Calculated properties

Task: estimate the ωB97X-D3(BJ) result for gaseous InBr3(OMe2)⁻ (doublet, in loosely held pieces, anion of: tribromo(dimethyl ether)indium).
Answer: shortest In-Br distance 2.561 Å and In-O distance 4.922 Å

Q: What does HSE06 give for Al on Si's site in Si2N2O (space group Cmc21) (charge 0, spin 1/2, about C1 symmetry, nucleus: N with 2 Si at 1.76 Å and 1 Al at 1.93 Å, with the most spin)?
A: The principal ¹⁴N hyperfine value (smallest in size) is -12.1 MHz, the principal ¹⁴N hyperfine value (middle in size) is -12.2 MHz, the principal ¹⁴N hyperfine value (largest in size) is 98.3 MHz and the core-polarization part of the isotropic ¹⁴N hyperfine coupling is -36.3 MHz.